First-principles data

## Al2GaInO6 (space group Cm)
PBE+D3(BJ) results
remark: doubtful: it includes the strain energy of another functional's geometry
alloy formation enthalpy from the Cm parent compounds GaAlO$_3$ and InAlO$_3$: -17.25 meV atom⁻¹